Computed values

1. GeO₆Si₂ (C2): rSCAN (remark: doubtful: it includes the strain energy of another functional's geometry) energy of formation -2.54 eV per atom
2. RhTi (R-3m), (11-20) facet, 10.2-Å-thick slab: AM05 density of states within about 0.2 eV of the Fermi level 1.078 states/eV per atom